Simulation summary

Ir in Fm-3m, free-standing 5.01 nm thick (100) film, 26 atomic layers, 300 K, current along [001]; RPBE on rescaled r2SCAN geometries (remark: not checked against measurements); ballistic conductance per width (Fermi level shifted by -0.2 eV) 107 G₀/nm; ballistic conductance per width (Fermi level shifted by -0.1 eV) 108 G₀/nm; ballistic conductance per width (Fermi level shifted by +0.1 eV) 113 G₀/nm; ballistic conductance per width (Fermi level shifted by +0.2 eV) 115 G₀/nm
orthorhombic IrSi in Pnma, suspended (001)-oriented film, 3.14 nm in thickness,, 40-atomic-layer slab, both surfaces Si-terminated, unrelaxed spacing of 0.89 Å to the subsurface Ir layer, T = 300 K, transport along [100]; RPBE on rescaled r2SCAN geometries (remark: not checked against measurements); ballistic conductance per width 5.97 G₀/nm; ballistic conductance per cross-sectional area 0.146 ×10¹⁵ S/m²; ratio to the bulk's ballistic conductance per area 0.739; ratio to the bulk's conductivity (at the same constant relaxation time) 0.462
TaN in Fm-3m, free-standing 0.66 nm thick (100) film, 3 atomic layers, 300 K, current along [011]; PBEsol + non-self-consistent spin-orbit coupling on rescaled r2SCAN geometries (remark: not checked against measurements); ballistic conductance per width (Fermi level shifted by -0.2 eV) 13.1 G₀/nm; ballistic conductance per width (Fermi level shifted by -0.1 eV) 13.5 G₀/nm; ballistic conductance per width (Fermi level shifted by +0.1 eV) 13.8 G₀/nm; ballistic conductance per width (Fermi level shifted by +0.2 eV) 13.5 G₀/nm
tetragonal Os2Al3 in I4/mmm, suspended (101)-oriented film, 1.27 nm in thickness,, 21-layer slab, Al-terminated on both sides, outermost Al–Al interlayer spacing 0.59 Å before relaxation, transport along [1-1-1] at 300 K; PBEsol on rescaled r2SCAN geometries (remark: not checked against measurements; functionals differ widely on its moments); ballistic conductance per width (Fermi level shifted by -0.2 eV) 4.44 G₀/nm; ballistic conductance per width (Fermi level shifted by -0.1 eV) 5.16 G₀/nm; ballistic conductance per width (Fermi level shifted by +0.1 eV) 3.79 G₀/nm; ballistic conductance per width (Fermi level shifted by +0.2 eV) 3.24 G₀/nm
hexagonal TaSi2 in P6_222, suspended (10-11)-oriented film, 0.78 nm in thickness,, 20-layer slab, Si-terminated on both sides, outermost Si–Si interlayer spacing 0.67 Å before relaxation, transport along [1-210] at 300 K; r2SCAN (remark: not checked against measurements); ballistic conductance per width (Fermi level shifted by -0.2 eV) 2.57 G₀/nm; ballistic conductance per width (Fermi level shifted by -0.1 eV) 2.50 G₀/nm; ballistic conductance per width (Fermi level shifted by +0.1 eV) 1.51 G₀/nm; ballistic conductance per width (Fermi level shifted by +0.2 eV) 1.96 G₀/nm
trigonal Ta2N in P-3m1, suspended (0001)-oriented film, 2.94 nm in thickness,, 18-atomic-layer slab, both surfaces Ta-terminated, unrelaxed spacing of 1.26 Å to the subsurface N layer, T = 300 K, transport along [1-100]; PBEsol on rescaled r2SCAN geometries (remark: not checked against measurements); ballistic conductance per width 21.3 G₀/nm; ballistic conductance per cross-sectional area 0.563 ×10¹⁵ S/m²; ratio to the bulk's ballistic conductance per area 0.808; ratio to the bulk's conductivity (at the same constant relaxation time) 0.615
WC in P-6m2, free-standing 0.71 nm thick (0001) film, 5 atomic layers, both faces W-terminated, with 6.8 F atoms/nm² adsorbed in an ordered layer on the top face, 300 K, current along [11-20]; RPBE on rescaled r2SCAN geometries (remark: not checked against measurements); ballistic conductance per width 5.25 G₀/nm; ballistic conductance per cross-sectional area 0.570 ×10¹⁵ S/m²; ratio to the bulk's ballistic conductance per area 2.07; ratio to the bulk's conductivity (at the same constant relaxation time) 1.44; ratio to the clean film's ballistic conductance (along the same crystal direction) 1.01
MoSi2 in I4/mmm, free-standing 0.59 nm thick (101) film, 6 atomic layers, both faces Si-terminated and cut 0.99 Å above the next Mo layer, with 7.4 N atoms/nm² adsorbed in an ordered layer on the top face, 300 K, current along [1-1-1]; RPBE on rescaled r2SCAN geometries (remark: not checked against measurements; partly reconstructed from the ideal cut; functionals differ widely on its moments); ballistic conductance per width 3.47 G₀/nm; ballistic conductance per cross-sectional area 0.450 ×10¹⁵ S/m²; ratio to the bulk's ballistic conductance per area 3.10; ratio to the bulk's conductivity (at the same constant relaxation time) 1.59; ratio to the clean film's ballistic conductance (along the same crystal direction) 0.757
W in Im-3m, free-standing 0.46 nm thick (111) film, 5 atomic layers, 300 K, current along [1-21]; r2SCAN (remark: not checked against measurements; very sensitive to the Fermi level); ballistic conductance per width (Fermi level shifted by +0.2 eV) 2.30 G₀/nm
cubic HfN in Fm-3m, suspended (100)-oriented film, 1.13 nm in thickness,, 5-atomic-layer film with current flowing along [001] at 300 K; PBEsol + non-self-consistent spin-orbit coupling on rescaled r2SCAN geometries (remark: not checked against measurements); ballistic conductance per width 12.8 G₀/nm; ballistic conductance per cross-sectional area 0.886 ×10¹⁵ S/m²; ratio to the bulk's ballistic conductance per area 0.844; ratio to the bulk's conductivity (at the same constant relaxation time) 0.715
Ru2Si in Pnma, free-standing 0.8 nm thick (010) film, 4 atomic layers, 300 K, current along [100]; r2SCAN (remark: not checked against measurements); ballistic conductance per width 3.18 G₀/nm; ballistic conductance per cross-sectional area 0.307 ×10¹⁵ S/m²; ratio to the bulk's ballistic conductance per area 0.613; ratio to the bulk's conductivity (at the same constant relaxation time) 0.464
hexagonal VSi2 in P6_222, suspended (0001)-oriented film, 2.32 nm in thickness,, 11-atomic-layer film with current flowing along [11-20] at 300 K; r2SCAN (remark: not checked against measurements; magnetic here, unlike the bulk, perhaps spuriously); ballistic conductance per width 7.48 G₀/nm; ballistic conductance per cross-sectional area 0.250 ×10¹⁵ S/m²; ratio to the bulk's ballistic conductance per area 0.612; ratio to the bulk's conductivity (at the same constant relaxation time) 0.671; share of the ballistic conductance in the majority spin channel 45 %
hexagonal Ti in P6_3/mmc, suspended (10-10)-oriented film, 0.51 nm in thickness,, conduction along [0001] at 300 K, 4 layers of atoms, each face ending in Ti and cut 0.85 Å above the layer beneath; r2SCAN (remark: not checked against measurements; a lower magnetic state may have been missed; magnetic here, unlike the bulk, perhaps spuriously; functionals differ widely on its moments); ballistic conductance per width 6.12 G₀/nm; ballistic conductance per cross-sectional area 0.933 ×10¹⁵ S/m²; ratio to the bulk's ballistic conductance per area 1.36; ratio to the bulk's conductivity (at the same constant relaxation time) 1.08; share of the ballistic conductance in the majority spin channel 51 %
Ta2Si in I4/mcm, free-standing 1.16 nm thick (110) film, 11 atomic layers, both faces Ta-terminated and cut 0.75 Å above the next Si layer, 300 K, current along [1-1-1]; r2SCAN (remark: not checked against measurements); ballistic conductance per width 8.23 G₀/nm; ballistic conductance per cross-sectional area 0.548 ×10¹⁵ S/m²; ratio to the bulk's ballistic conductance per area 1.20; ratio to the bulk's conductivity (at the same constant relaxation time) 1.00
Os in P63/mmc, free-standing 1.08 nm thick (0001) film, 5 atomic layers, with 7.7 Cl atoms/nm² adsorbed in an ordered layer on the top face, 300 K, current along [1-100]; PBEsol on rescaled r2SCAN geometries (remark: not checked against measurements; the adsorbed atoms are so close that they probably repel and overlap); ballistic conductance per width 17.0 G₀/nm; ballistic conductance per cross-sectional area 1.22 ×10¹⁵ S/m²; ratio to the bulk's ballistic conductance per area 1.08; ratio to the bulk's conductivity (at the same constant relaxation time) 0.749; ratio to the clean film's ballistic conductance (along the same crystal direction) 0.774
tetragonal W2N in I4_1/amd, suspended (101)-oriented film, 0.38 nm in thickness,, 6 atomic layers thick, W termination on both surfaces, each cut 0.94 Å above the underlying N/W plane, T = 300 K, I ∥ [1-1-1]; RPBE on rescaled r2SCAN geometries (remark: not checked against measurements); ballistic conductance per width (Fermi level shifted by -0.2 eV) 4.90 G₀/nm; ballistic conductance per width (Fermi level shifted by -0.1 eV) 5.00 G₀/nm; ballistic conductance per width (Fermi level shifted by +0.1 eV) 4.88 G₀/nm; ballistic conductance per width (Fermi level shifted by +0.2 eV) 4.81 G₀/nm
cubic Pt in Fm-3m, suspended (111)-oriented film, 1.13 nm in thickness,, 5-atomic-layer slab, ordered N adsorption on the top side at a coverage of 7.5 × 10¹⁴ atoms/cm², conduction along [10-1] at 300 K; PBEsol + non-self-consistent spin-orbit coupling (remark: not checked against measurements); ballistic conductance per width (Fermi level shifted by -0.2 eV) 16.6 G₀/nm; ballistic conductance per width (Fermi level shifted by -0.1 eV) 16.5 G₀/nm; ballistic conductance per width (Fermi level shifted by +0.1 eV) 13.8 G₀/nm; ballistic conductance per width (Fermi level shifted by +0.2 eV) 12.2 G₀/nm
cubic PtAl2 in Fm-3m, suspended (100)-oriented film, 0.49 nm in thickness,, 3 atomic layers thick, Al-terminated top and bottom, current in the [001] direction at 300 K; PBEsol + non-self-consistent spin-orbit coupling on rescaled r2SCAN geometries (remark: not checked against measurements); ballistic conductance per width 4.73 G₀/nm; ballistic conductance per cross-sectional area 0.746 ×10¹⁵ S/m²; ratio to the bulk's ballistic conductance per area 0.858; ratio to the bulk's conductivity (at the same constant relaxation time) 0.784
Pt2Si in I4/mmm, free-standing 1.43 nm thick (112) film, 7 atomic layers, 300 K, current along [11-1]; r2SCAN (remark: not checked against measurements); ballistic conductance per width 10.7 G₀/nm; ballistic conductance per cross-sectional area 0.583 ×10¹⁵ S/m²; ratio to the bulk's ballistic conductance per area 0.725; ratio to the bulk's conductivity (at the same constant relaxation time) 0.555
tetragonal Ru2Al3 in I4/mmm, suspended (110)-oriented film, 1.31 nm in thickness,, 6-atomic-layer film with current flowing along [1-1-1] at 300 K; PBEsol + non-self-consistent spin-orbit coupling on rescaled r2SCAN geometries (remark: not checked against measurements); ballistic conductance per width 6.54 G₀/nm; ballistic conductance per cross-sectional area 0.389 ×10¹⁵ S/m²; ratio to the bulk's ballistic conductance per area 1.22; ratio to the bulk's conductivity (at the same constant relaxation time) 0.778
hexagonal MoP in P-6m2, suspended (11-20)-oriented film, 0.65 nm in thickness,, 4-atomic-layer slab, ordered H adsorption on the top side at a coverage of 5.6 × 10¹⁴ atoms/cm², conduction along [1-100] at 300 K; PBEsol on rescaled r2SCAN geometries (remark: not checked against measurements; functionals differ widely on its moments); ballistic conductance per width (Fermi level shifted by -0.2 eV) 2.56 G₀/nm; ballistic conductance per width (Fermi level shifted by -0.1 eV) 3.05 G₀/nm; ballistic conductance per width (Fermi level shifted by +0.1 eV) 2.65 G₀/nm; ballistic conductance per width (Fermi level shifted by +0.2 eV) 3.54 G₀/nm
cubic ScAl in Pm-3m, suspended (111)-oriented film, 1.07 nm in thickness,, 11 atomic layers thick, Al-terminated top and bottom, current in the [10-1] direction at 300 K; r2SCAN (remark: not checked against measurements); ballistic conductance per width (Fermi level shifted by -0.2 eV) 3.59 G₀/nm; ballistic conductance per width (Fermi level shifted by -0.1 eV) 3.64 G₀/nm; ballistic conductance per width (Fermi level shifted by +0.1 eV) 4.17 G₀/nm; ballistic conductance per width (Fermi level shifted by +0.2 eV) 1.65 G₀/nm
tetragonal Al3Ti in I4/mmm, suspended (001)-oriented film, 3.21 nm in thickness,, Al3Ti-type (D022), 15 atomic planes, Al-terminated top and bottom, 300 K, transport direction [010]; RPBE on rescaled r2SCAN geometries (remark: not checked against measurements); ballistic conductance per width 16.4 G₀/nm; ballistic conductance per cross-sectional area 0.392 ×10¹⁵ S/m²; ratio to the bulk's ballistic conductance per area 0.730; ratio to the bulk's conductivity (at the same constant relaxation time) 0.608
cubic IrAl in Pm-3m, suspended (110)-oriented film, 5.08 nm in thickness,, 24-atomic-layer film with current flowing along [001] at 300 K; PBEsol on rescaled r2SCAN geometries (remark: not checked against measurements); ballistic conductance per width 25.2 G₀/nm; ballistic conductance per cross-sectional area 0.384 ×10¹⁵ S/m²; ratio to the bulk's ballistic conductance per area 1.12; ratio to the bulk's conductivity (at the same constant relaxation time) 0.899
Co in P63/mmc, free-standing 1.1 nm thick (11-20) film, 9 atomic layers, 300 K, current along [0001]; PBEsol (remark: not checked against measurements; a lower magnetic state may have been missed); ballistic conductance per width 14.9 G₀/nm; ballistic conductance per cross-sectional area 1.05 ×10¹⁵ S/m²; ratio to the bulk's ballistic conductance per area 0.754; ratio to the bulk's conductivity (at the same constant relaxation time) 0.762; share of the ballistic conductance in the majority spin channel 43 %
Rh in Fm-3m, free-standing 3.95 nm thick (111) film, 18 atomic layers, 300 K, current along [1-21]; RPBE on rescaled r2SCAN geometries (remark: not checked against measurements; functionals differ widely on its moments); ballistic conductance per width (Fermi level shifted by -0.2 eV) 94.6 G₀/nm; ballistic conductance per width (Fermi level shifted by -0.1 eV) 92.3 G₀/nm; ballistic conductance per width (Fermi level shifted by +0.1 eV) 91.3 G₀/nm; ballistic conductance per width (Fermi level shifted by +0.2 eV) 91.2 G₀/nm
cubic AuAl2 in Fm-3m, suspended (100)-oriented film, 2.9 nm in thickness,, 19 atomic layers thick, Al-terminated top and bottom, current in the [001] direction at 300 K; RPBE on rescaled r2SCAN geometries (remark: not checked against measurements); ballistic conductance per width 28.5 G₀/nm; ballistic conductance per cross-sectional area 0.750 ×10¹⁵ S/m²; ratio to the bulk's ballistic conductance per area 1.03; ratio to the bulk's conductivity (at the same constant relaxation time) 0.869
cubic Ni in Fm-3m, suspended (111)-oriented film, 0.4 nm in thickness,, 2-atomic-layer film with current flowing along [1-21] at 300 K; RPBE on rescaled PBEsol geometries (remark: not checked against measurements); ballistic conductance per width (Fermi level shifted by -0.2 eV) 8.45 G₀/nm; ballistic conductance per width (Fermi level shifted by -0.1 eV) 8.15 G₀/nm; ballistic conductance per width (Fermi level shifted by +0.1 eV) 8.91 G₀/nm; ballistic conductance per width (Fermi level shifted by +0.2 eV) 9.16 G₀/nm
tetragonal Al3Hf in I4/mmm, suspended (112)-oriented film, 0.94 nm in thickness,, D0_22, 4 atomic layers thick, T = 300 K, transport along [1-10]; PBEsol on rescaled r2SCAN geometries (remark: not checked against measurements); ballistic conductance per width (Fermi level shifted by -0.2 eV) 4.59 G₀/nm; ballistic conductance per width (Fermi level shifted by -0.1 eV) 4.99 G₀/nm; ballistic conductance per width (Fermi level shifted by +0.1 eV) 4.41 G₀/nm; ballistic conductance per width (Fermi level shifted by +0.2 eV) 4.51 G₀/nm
orthorhombic Cu3Al in Pmmn, suspended (100)-oriented film, 1.47 nm in thickness,, 7-layer slab (a shorter than b), T = 300 K, transport along [010]; RPBE on rescaled r2SCAN geometries (remark: not checked against measurements); ballistic conductance per width (Fermi level shifted by -0.2 eV) 16.5 G₀/nm; ballistic conductance per width (Fermi level shifted by -0.1 eV) 16.1 G₀/nm; ballistic conductance per width (Fermi level shifted by +0.1 eV) 18.0 G₀/nm; ballistic conductance per width (Fermi level shifted by +0.2 eV) 17.9 G₀/nm
tetragonal NbP in I4_1md, suspended (112)-oriented film, 0.66 nm in thickness,, 6 atomic layers thick, different top and bottom surfaces, ordered adsorption of Cl (3.4 atoms/nm²) on the Nb-terminated top only, conduction along [11-1] at 300 K; PBEsol + non-self-consistent spin-orbit coupling on rescaled r2SCAN geometries (remark: not checked against measurements; functionals differ widely on its moments); ballistic conductance per width (Fermi level shifted by -0.2 eV) 1.83 G₀/nm; ballistic conductance per width (Fermi level shifted by -0.1 eV) 1.91 G₀/nm; ballistic conductance per width (Fermi level shifted by +0.1 eV) 2.61 G₀/nm; ballistic conductance per width (Fermi level shifted by +0.2 eV) 1.87 G₀/nm
cubic PtAl in P2_13, suspended (100)-oriented film, 3.9 nm in thickness,, thickness: 32 atomic layers, termination on both faces: Al/Pt cut 0.92 Å above the next Al/Pt layer, temperature: 300 K, current direction: less conductive in-plane <100>; PBEsol + non-self-consistent spin-orbit coupling on rescaled r2SCAN geometries (remark: not checked against measurements); ballistic conductance per width (Fermi level shifted by -0.2 eV) 13.5 G₀/nm; ballistic conductance per width (Fermi level shifted by -0.1 eV) 10.2 G₀/nm; ballistic conductance per width (Fermi level shifted by +0.1 eV) 7.47 G₀/nm; ballistic conductance per width (Fermi level shifted by +0.2 eV) 7.89 G₀/nm